m-ZrO2, Ti–Y complex (Ti_Zr–Y_Zr), q = -1 / DFT-r2SCAN (remark: such values missed their lab check, which had only other elements) / initial-state Zr 3d core-level shift ΔE_B with respect to the perfect crystal for the atom at 3.1 Å from the defect centre -0.15 eV / initial-state Zr 3d core-level shift ΔE_B with respect to the perfect crystal for the atom at 4.2 Å from the defect centre -0.26 eV / initial-state Zr 3d core-level shift ΔE_B with respect to the perfect crystal for the atom at 4.7 Å from the defect centre -0.27 eV